Calculated properties

crystal & symmetry & case & method & remark & result \\
\hline
lutetium monosilicide & Cmcm & r²SCAN meta-GGA geometry, axes labelled b, a, c from longest to shortest & r²SCAN + Boltzmann transport with a constant mean free path & this method missed its lab check; so anisotropic that a polycrystal's value can lie far from the mean & ordinary Hall coefficient for B ∥ a and ω$_{cτ}$ ≪ 1 at 295 K (R$_{H}$ < 0 for electrons) 0.196 ×10⁻¹⁰ m³/C; ordinary R$_{H}$ at 295 K (H ∥ b, low-field limit, negative if electron-like) 0.426 ×10⁻¹⁰ m³/C; R$_{H}$ (ordinary, B → 0, B ∥ c, T = 295 K, negative if electron-like) 1.17 ×10⁻¹⁰ m³/C; orientationally averaged weak-field ordinary Hall coefficient at 295 K 0.598 ×10⁻¹⁰ m³/C \\
amorphous In-Zn oxide (In:Zn = 2:1) & - & O atom (neighbours In at 2.15 Å (which has 4 O), In at 2.17 Å (6 O), In at 2.17 Å (5 O), In at 2.22 Å (5 O); 3.5 Å from the defect) at an O vacancy (charge +1; the missing O was bonded to 2 In and 1 Zn; nearest metals Zn at 2.0 Å, In at 2.0 Å, In at 2.0 Å, In at 3.6 Å and Zn at 3.6 Å) & HSE06 on r²SCAN geometries & a learned potential made the glass; the structure isn't a minimum in HSE06; it may ionize in a larger cell; this form is never the stable one in HSE06 & s-orbital spin population in the atom's PAW sphere 0.005 electrons; p-orbital spin population in the atom's PAW sphere 0.043 electrons \\
inward diffusion of O at the Ir(111) surface & - & the most weakly bound atom of an adsorbed layer of 10.3 O atoms/nm² (6 per cell), with the others left on the surface, from its most stable site up to 2.15 Å deep to that 2.15 to 4.3 Å deep & RPBE on rescaled rev-vdW-DF2 geometries & not checked against measurements & overall ΔE‡ (no ZPE correction) 2.96 eV \\
gas-phase reaction BiH3 → BiH + H2 & - & - & CCSD(T)//PBE0-D3(BJ) & not checked against measurements; the products need a change of spin & one-step enthalpic barrier at 298 K 107.3 kJ mol⁻¹ \\
pristine α-Al$_{2}$O$_{3}$(0001) & - & surface Al atom (bonded to 3 O; level with the surface's top heavy atom; one of 7 alike) & r²SCAN ΔSCF on r²SCAN+rVV10 geometries & its calibration, in a metal, may not carry over & Al 2p3/2 binding energy (referenced to the vacuum level, calibrated to one measured line) 79.04 eV \\
gaseous RhCl(PF3) & - & - & PBE0-D3(BJ)//ωB97X-D3(BJ) & the singlet is spin-contaminated, so the true gap may be twice this & relative energy of the singlet (triplet taken as zero) 24.2 kJ mol⁻¹ \\
Mg₂Ir₅ZnB₂ & #127 & r2SCAN-relaxed structure & r²SCAN + spin-orbit coupling + Boltzmann transport with a constant relaxation time & the same calculation in r2SCAN missed its lab check on Hall coefficients for a constant mean free path; a component's sign depends on the scattering that is assumed; so anisotropic that a polycrystal's value can lie far from the mean & ordinary Hall coefficient for B ∥ a and ω$_{cτ}$ ≪ 1 at 295 K (R$_{H}$ < 0 for electrons) 0.960 ×10⁻¹⁰ m³/C; R$_{H}$ (ordinary, B → 0, B ∥ c, T = 295 K, negative if electron-like) 5.53 ×10⁻¹⁰ m³/C; orientationally averaged weak-field ordinary Hall coefficient at 295 K 2.48 ×10⁻¹⁰ m³/C \\
(201)-oriented twin boundary within monoclinic HfO$_{2}$ & - & - & HSE06 hybrid DFT & from thin grains and few k-points, so it can be tenths of an eV off; the two grains' band edges are offset, which narrows the gap & calculated energy gap E$_{g}$ 5.69 eV; highest occupied level vs. bulk VBM -0.02 eV; lowest empty level relative to the bulk CBM 0.15 eV \\
Al/Ir-terminated IrAl(110) with one Al atom 2.2 Å below the surface replaced by Sb & - & - & BEEF-vdW on rescaled rev-vdW-DF2 geometries & the same calculation in rev-vdW-DF2 missed its lab check on pure metals & reaction energy of Sb-for-Al substitution by SbH$_{3}$ gas, with 3/2 H$_{2}$(g) and solid Al as by-products 1.66 eV; E$_{segr}$ from a like site at 4.4 Å depth to this site (negative if exothermic) -0.73 eV \\
polar orthorhombic Hf$_{0.5}$Zr$_{0.5}$O$_{2}$ (space group 29) with cation-site Mg at 3.12% and compensating O vacancies on 1.56% of the O sublattice & - & σ = 0, Zr$_{16}$Hf$_{15}$MgO$_{63}$ SQS (one configuration), monodomain, direction 1 = longest axis, direction 3 = +P defined from the fluorite structure & DFT (PBEsol) & not checked against measurements & piezoelectric coefficient d$_{33}$ -1.9 pm/V; piezoelectric coefficient d$_{31}$ -2.2 pm/V; piezoelectric coefficient d$_{32}$ -2.6 pm/V; piezoelectric coefficient d$_{15}$ -2.8 pm/V; piezoelectric coefficient d$_{24}$ 8.9 pm/V; effective d33,f of a film clamped by its substrate, along c -3.40 pm/V \\
hexagonal wurtzite ZnO & - & stress-free, single domain & r2SCAN meta-GGA & - & C11 210 GPa; C12 129 GPa; C13 113 GPa; C33 221 GPa; C44 38 GPa \\
rock salt AlN with Ca on 8.33% of the cation sites and Si on 8.33% of the cation sites & - & stress-free, one quasi-random Al40Ca4Si4N48 cell & r²SCAN+rVV10 & not checked against measurements & a-axis length 4.100 Å \\
wurtzite CoO(0001) with 5.7 bridging OH per nm² (a model of native cobalt oxide) & - & bis(ethylcyclopentadienyl)ruthenium adsorbed on a full inhibitor layer of acetylacetone (enol) (bound by Hacac + OH* → C5H7O2* + H2O; 2.8 per nm²), less one molecule per cell,, supercell area 1.40 nm², p$_{gas}$ = 10 Pa & transition-state theory on r²SCAN+rVV10 & not checked against measurements; with estimated vibrations & log10 of the equilibrium fractional coverage by the intact molecule at 250 °C, ignoring reactions -6.7 \\
bcc Mo(211) roughened by 0.75 monolayer of its own atoms on random lattice sites & - & 2-sample average, 146 Å² lateral cell & r²SCAN + Boltzmann transport & this method missed its lab check & complement of the specularity parameter, 1 - p (0 for specular scattering) 0.745; excess resistivity × film thickness per surface, thick-film limit, mean over current directions 8.54 μΩ cm nm; thickness-normalised excess resistivity Δρ·d for one surface of a thick film, current in the [1$\bar{1}$$\bar{1}$] direction 7.55 μΩ cm nm; thickness-normalised excess resistivity Δρ·d for one surface of a thick film, current in the [01$\bar{1}$] direction 9.53 μΩ cm nm \\
Be + Ti system (two neutral atoms in free space) & - & lowest electronic state found, relative to the separated-atom limit & scalar-relativistic MP2 & not checked against measurements & interaction energy at a separation of 0.7 Å 89.62 eV; interaction energy at a separation of 0.8 Å 53.93 eV; interaction energy at a separation of 0.9 Å 32.28 eV; interaction energy at a separation of 1 Å 19.60 eV; interaction energy at a separation of 1.1 Å 12.30 eV; interaction energy at a separation of 1.2 Å 8.091 eV \\
gaseous Si2H3⁻ & - & singlet, anion of: disilenyl radical & ωB97X-D3(BJ) & - & net Hirshfeld charge on the SiH fragment -0.56 e; net Hirshfeld charge on the SiH$_{2}$ fragment -0.44 e \\
outward diffusion of C at the Rh(110) surface & - & 1.6 C atoms/nm², from its most stable site up to 2.15 Å deep to that on the surface & RPBE on rescaled rev-vdW-DF2 geometries & - & overall ΔE‡ (no ZPE correction) 0.26 eV \\
low-density amorphous InGaZnO$_{4}$ (4.75 g/cm³) & - & In atom (bonded to 4 O at 2.03 to 2.25 Å), defect-free quenched configuration #3 & r2SCAN meta-GGA & such values missed their lab check, which had only other elements; a learned potential made the glass & ¹¹⁵In nuclear quadrupole coupling constant (C_Q) 385 MHz; electric field gradient asymmetry parameter 0.65 \\
gas-phase MoO$_{2}$Cl$_{2}$···AlI$_{3}$ adduct formed prior to ligand exchange to MoO$_{2}$ClI and AlClI$_{2}$ & - & multiplicity = 1 & r²SCAN-D4//ωB97X-D3(BJ) & not checked against measurements & H − H(separated reactants) at 298 K -75.2 kJ mol⁻¹ \\
Si-terminated CoSi$_{2}$(111) slab with Zr substituted at one Si site 6.1 Å below the surface & - & - & rev-vdW-DF2 & this method missed its lab check on pure metals; the thin clean slab is slightly more stable with its upper planes slid & Zr_Si defect formation energy with chemical potentials from solid Zr and solid Si 0.46 eV \\
gaseous Ta(SH)3 & - & name: tris(sulfanyl)tantalum & ωB97M-V without VV10//ωB97X-D3(BJ) & a ground state's spin is unsure & permanent electric dipole moment 0.38 D \\
rock-salt indium monotelluride & - & at the r2SCAN equilibrium geometry & LAK + Boltzmann transport with a constant mean free path & the same calculation in r2SCAN missed its lab check; without dispersion, so weakly bound layers or chains may lie too far apart & Hall carrier concentration n$_{H}$ at 295 K (from the magnitude of the mean R$_{H}$) 1.69 ×10²² cm⁻³; Hall mobility at 295 K normalized to a 1 nm mean free path 3.01 cm² V⁻¹ s⁻¹ \\
gaseous COS & - & name: carbonyl sulfide & binary-encounter-Bethe (BEB) theory on Hartree-Fock orbitals with an ωB97M-V threshold & not checked against measurements & total electron ionization cross section at 100 eV 5.65 Å²; total electron ionization cross section at 200 eV 4.56 Å²; total electron ionization cross section at 500 eV 2.72 Å²; total electron ionization cross section at 1000 eV 1.66 Å² \\
amorphous Si3N4 with 4.3 NH2 and 4.3 NH per nm², carrying the product of N-H* + MoO2Br2 → N-MoO2Br* + HBr & - & reaction MoO2Br* + H2 → MoHO2* + HBr, 1.16 nm² cell & optB88-vdW//r²SCAN+rVV10 & not checked against measurements; its edge-sharing tetrahedra may be unusually reactive; one patch of a glass that a learned potential made; the precursor's own reaction is doubtful; the slab has a lower form & barrier height measured from the adsorbed state 1.17 eV; transition-state energy relative to the separated reactants 1.04 eV; overall reaction energy, separated reactants to separated products 1.45 eV \\
w-Al$_{0.75}$Sc$_{0.25}$N:Ga with Ga at 8.33% of cation sites & - & (0001) monodomain film, in-plane biaxial strain -2%, a single quasi-random Al$_{32}$Sc$_{12}$Ga$_{4}$N$_{48}$ configuration & r²SCAN+rVV10 & this method missed its lab check & effective piezoelectric coefficient d$_{33}$,f of a clamped film along the film normal 5.04 pm/V \\
ordered Sc$_{0.125}$Al$_{0.875}$N & Cm & arsenic at the aluminum position, ordered alloy, substitution at a 2a site surrounded by 4 nitrogen atoms on average 1.91 Å away, grown to best favour this substitution, with arsenic and aluminum chemical potentials of 0 and -2.23 eV referenced to the pure elements & r²SCAN with HSE06 band edges & the host itself is unstable; the chemical potentials are unsure; an unsure finite-size correction; not checked against measurements & formation energy E$_{f}$ of the defect with charge -3 for a Fermi level at the top of the valence band 17.46 eV; formation energy E$_{f}$ of the defect with charge -4 for a Fermi level at the top of the valence band 22.72 eV \\
Pd & Fm-3m & interstitial S, most stable site, S next to 6 Pd & r2SCAN meta-GGA & run without spin, though r2SCAN would give the crystal moments & nearest S–Pd separation 2.17 Å; shortest distance from S to any Pd site of the undistorted host lattice 1.96 Å \\
the reaction MoCl5(g) + 13/2 SiH2I2(g) → MoSi2(s) + 5/4 SiCl4(g) + 13/4 SiI4(g) + 13/2 H2(g) & - & - & ωB97M-V with measured sublimation enthalpies and rev-vdW-DF2's formation energy of the solid & this method missed its lab check & Δ$_{r}$H(298 K) -6.66 eV \\
C & Fd-3m & Y on C's site, in its lowest form at each charge & r2SCAN meta-GGA & the spin is unsure & lowest diagonal component of the elastic dipole tensor in its principal axes, for charge state +1 and a Fermi level at the valence band edge (positive if it swells the crystal) 34.4 eV; intermediate principal value of the force dipole tensor (elastic dipole, positive for dilation of the crystal) in the +1 charge state, E$_{F}$ at the valence band top 47.1 eV; highest principal component of the elastic dipole tensor, P$_{max}$ (charge state +1, Fermi level at the valence band maximum, positive for expansion of the host) 64.0 eV \\
a 3-layer stack of WSi2N4 in AbBcBbA CaAbAaC AbBcBbA stacking & - & sites lettered from the bottom, anions in capitals & DFT-LDA & not checked against measurements & valence band maximum with respect to the top-surface vacuum level -5.175 eV; E$_{CBM}$ w.r.t. the vacuum above the top surface -3.278 eV \\
Ga-substituted AlN in the zinc blende structure, with a Ga cation site fraction of 16.7% & - & zero stress, one Al$_{40}$Ga$_{8}$N$_{48}$ special quasirandom structure (SQS) & r²SCAN+rVV10 & - & a-axis length 4.386 Å \\
wurtzite Al$_{0.67}$Sc$_{0.33}$N(0001) capacitor with short-circuited Pt(111) electrodes & - & 8 cation planes thick, ordered alloy with zigzag chains of the rarer cation, fcc Pt strained to fit the film, single domain, with 1 N added for each outermost cation at its top interface, polarized toward the top interface & r²SCAN+rVV10 & not checked against measurements & electric field across the film thickness (negative when opposing the polarisation) -0.1 MV/cm \\